Simulation summary

- amorphous InGaZnO4 (a-InGaZnO4), In atom (bonded to 5 O; 3.49 Å from the defect) at an O vacancy holding two H (charge +2; as one H on metal and a hydroxyl; the missing O was bonded to 3 In; nearest metals In at 2.0 Å, In at 2.1 Å, In at 2.3 Å, Zn at 3.1 Å and In at 3.2 Å): DFT (r2SCAN) (remark: such values missed their lab check, which had only other elements; a learned potential made the glass) indium-115 quadrupolar coupling C_Q -255 MHz, EFG tensor asymmetry 0.74
- amorphous In-Zn oxide (In:Zn = 1:2), In atom (bonded to 4 O; to 6 O without the defect; 2.49 Å from the defect) at an O vacancy (charge +2; the missing O was bonded to 4 In; nearest metals In at 2.4 Å, In at 2.4 Å, In at 2.5 Å, In at 2.7 Å and Zn at 3.0 Å): DFT (r2SCAN) (remark: such values missed their lab check, which had only other elements; a learned potential made the glass; the structure isn't a minimum in HSE06) indium-115 quadrupolar coupling C_Q -188 MHz, EFG tensor asymmetry 0.13
- amorphous 4:1:1 indium-gallium-zinc oxide, In atom (neighbours O at 2.00, 2.06, 2.14, 2.16 and 2.40 Å; nearest metal In at 3.04 Å; 2.34 Å from the defect) at an O vacancy (charge +2; the missing O was bonded to 1 In, 1 Ga and 2 Zn; nearest metals In at 2.3 Å, Zn at 2.4 Å, Zn at 2.5 Å, Ga at 3.1 Å and Zn at 3.2 Å): LAK on r2SCAN geometries (remark: such values missed their lab check, which had only other elements; a learned potential made the glass; includes a lasting rearrangement of the glass) indium-115 quadrupolar coupling C_Q -382 MHz, EFG tensor asymmetry 0.76
- indium zinc oxide (amorphous, 2 In per 1 Zn), In atom (with a share of the trapped electrons; neighbours O at 2.16, 2.17, 2.31 and 2.36 Å; nearest metal In at 3.04 Å; 2.89 Å from the defect) at interstitial H (charge -1; as a hydroxyl; nearest metals In at 2.3 Å, Zn at 2.3 Å, In at 2.4 Å, In at 2.5 Å and In at 2.9 Å): LAK on r2SCAN geometries (remark: such values missed their lab check, which had only other elements; a learned potential made the glass; it may ionize in a larger cell; metals trap two of the electrons, and in HSE06 such forms are almost never as stable as charge +1; includes a lasting rearrangement of the glass) indium-115 quadrupolar coupling C_Q 217 MHz, EFG tensor asymmetry 0.62
- amorphous 10:1:1 indium-gallium-zinc oxide, In atom (with a share of the trapped electrons; neighbours O at 2.11, 2.14, 2.24, 2.29 and 2.31 Å; nearest metal In at 2.88 Å; 1.91 Å from the defect) at an O vacancy (charge 0; the missing O was bonded to 3 In; nearest metals In at 1.3 Å, In at 1.9 Å, In at 2.5 Å, In at 3.6 Å and In at 3.6 Å): LAK on r2SCAN geometries (remark: such values missed their lab check, which had only other elements; a learned potential made the glass; includes a lasting rearrangement of the glass) indium-115 quadrupolar coupling C_Q -204 MHz, EFG tensor asymmetry 0.70
- indium gallium oxide (amorphous, 1 In per 1 Ga), In atom (bonded to 5 O at 2.08 to 2.19 Å), quenched structure 1, no defects: LAK on r2SCAN geometries (remark: such values missed their lab check, which had only other elements; a learned potential made the glass) indium-115 quadrupolar coupling C_Q 232 MHz
- amorphous 2:1:2 indium-gallium-zinc oxide, In atom (bonded to 6 O; to 5 O without the defect; 3.90 Å from the defect) at an O vacancy holding two H (charge 0; as two H on metals; the missing O was bonded to 2 In, 1 Ga and 1 Zn; nearest metals Zn at 1.9 Å, In at 2.2 Å, Ga at 2.3 Å, In at 2.6 Å and Zn at 3.1 Å): LAK on r2SCAN geometries (remark: such values missed their lab check, which had only other elements; a learned potential made the glass; includes a lasting rearrangement of the glass) indium-115 quadrupolar coupling C_Q 199 MHz
- amorphous 3:1:1 indium-gallium-zinc oxide, In atom (bonded to 6 O; 3.99 Å from the defect) at an O vacancy holding one H (charge +1; as H on metal; the missing O was bonded to 3 In; nearest metals In at 2.1 Å, In at 2.1 Å, In at 2.1 Å, Ga at 3.5 Å and In at 3.8 Å): HSE06 on r2SCAN geometries (remark: such values missed their lab check, which had only other elements; a learned potential made the glass) indium-115 quadrupolar coupling C_Q -221 MHz
- amorphous In-Ga oxide (In:Ga = 3:1), In atom (bonded to 5 O; 3.68 Å from the defect) at an O vacancy (charge +2; the missing O was bonded to 3 In; nearest metals In at 2.2 Å, In at 2.3 Å, In at 2.3 Å, In at 3.6 Å and In at 3.6 Å): DFT (r2SCAN) (remark: such values missed their lab check, which had only other elements; a learned potential made the glass) indium-115 quadrupolar coupling C_Q -244 MHz, EFG tensor asymmetry 0.43
- amorphous In-Ga-Zn oxide (In:Ga:Zn = 2:1:1), In atom (bonded to 5 O; 3.81 Å from the defect) at an O vacancy holding two H (charge 0; as two H on metals; the missing O was bonded to 2 In and 2 Zn; nearest metals Zn at 2.0 Å, In at 2.1 Å, In at 2.2 Å, Zn at 2.5 Å and Zn at 3.4 Å): HSE06 on r2SCAN geometries (remark: such values missed their lab check, which had only other elements; a learned potential made the glass; the sign means little, as η is near 1) indium-115 quadrupolar coupling C_Q 192 MHz
- amorphous 3:1:2 indium-gallium-zinc oxide, In atom (bonded to 5 O; 2.89 Å from the defect) at interstitial H (charge -1; as a hydroxyl; nearest metals Ga at 2.4 Å, In at 2.6 Å, Zn at 2.7 Å, In at 2.7 Å and In at 2.9 Å): DFT (r2SCAN) (remark: such values missed their lab check, which had only other elements; a learned potential made the glass; metals trap two of the electrons, and in HSE06 such forms are almost never as stable as charge +1; includes a lasting rearrangement of the glass) indium-115 quadrupolar coupling C_Q -206 MHz, EFG tensor asymmetry 0.83
- amorphous In-Ga-Zn oxide (In:Ga:Zn = 5:1:3), In atom (bonded to 5 O at 2.02 to 2.28 Å), defect-free, quenched sample 4: DFT (r2SCAN) (remark: such values missed their lab check, which had only other elements; a learned potential made the glass) indium-115 quadrupolar coupling C_Q -165 MHz, EFG tensor asymmetry 0.82
- amorphous 2:3:1 indium-gallium-zinc oxide, In atom (with a share of the trapped electrons; neighbours O at 2.12, 2.15, 2.23 and 2.42 Å; nearest metal In at 2.95 Å; 1.82 Å from the defect) at an O vacancy holding one H (charge -1; as H on metal; the missing O was bonded to 2 In, 1 Ga and 1 Zn; nearest metals In at 1.5 Å, In at 1.8 Å, In at 2.6 Å, In at 2.8 Å and Ga at 3.4 Å): HSE06 on r2SCAN geometries (remark: such values missed their lab check, which had only other elements; a learned potential made the glass; metals trap two of the electrons, and in HSE06 such forms are almost never as stable as charge +1) indium-115 quadrupolar coupling C_Q 246 MHz, EFG tensor asymmetry 0.62
- amorphous 2:2:1 indium-gallium-zinc oxide, In atom (bonded to 6 O; 3.34 Å from the defect) at interstitial H (charge -1; as a hydroxyl; nearest metals Zn at 2.5 Å, In at 2.7 Å, In at 2.8 Å, Ga at 2.9 Å and Zn at 2.9 Å): DFT (r2SCAN) (remark: such values missed their lab check, which had only other elements; a learned potential made the glass; it may ionize in a larger cell; metals trap two of the electrons, and in HSE06 such forms are almost never as stable as charge +1; includes a lasting rearrangement of the glass) indium-115 quadrupolar coupling C_Q 146 MHz, EFG tensor asymmetry 0.54
- amorphous In2O3 (a-In2O3), In atom (bonded to 6 O at 2.10 to 2.25 Å), quenched structure 4, no defects: r2SCAN with semicore states (remark: such values missed their lab check, which had only other elements; a learned potential made the glass) indium-115 quadrupolar coupling C_Q 134 MHz
- indium gallium oxide (amorphous, 1 In per 2 Ga), In atom (bonded to 6 O at 2.09 to 2.49 Å), quenched structure 1, no defects: DFT (r2SCAN) (remark: such values missed their lab check, which had only other elements; a learned potential made the glass) indium-115 quadrupolar coupling C_Q -283 MHz, EFG tensor asymmetry 0.51
- amorphous 1:2:1 indium-gallium-zinc oxide, In atom (bonded to 5 O; to 6 O without the defect; 3.94 Å from the defect) at an O vacancy holding one H (charge -1; as H on metal; the missing O was bonded to 1 In, 2 Ga and 1 Zn; nearest metals Zn at 1.8 Å, In at 2.2 Å, Ga at 2.4 Å, Ga at 3.1 Å and Zn at 3.4 Å): LAK on r2SCAN geometries (remark: such values missed their lab check, which had only other elements; a learned potential made the glass; it may ionize in a larger cell; metals trap two of the electrons, and in HSE06 such forms are almost never as stable as charge +1; the sign means little, as η is near 1) indium-115 quadrupolar coupling C_Q -237 MHz